First-principles data

| Compound | Space group | Theory | Conduction-band density-of-states effective mass [m_0] | Conduction band effective density of states N<sub>c</sub> at room temperature [per cm³] | Energy separation between the two lowest conduction bands [eV] | m<sub>h</sub>* [m_0] | Density-of-states mass m<sub>d</sub>* for holes [m_0] | N<sub>v</sub> at room temperature [per cm³] |
|---|---|---|---|---|---|---|---|---|
| RuMg<sub>2</sub>NaH<sub>7</sub> | P6<sub>3</sub>/mmc, no. 194 | DFT (r2SCAN) | 1.8 | 6.1e+19 | 0.31 | 18 | 28 | 3.7e+21 |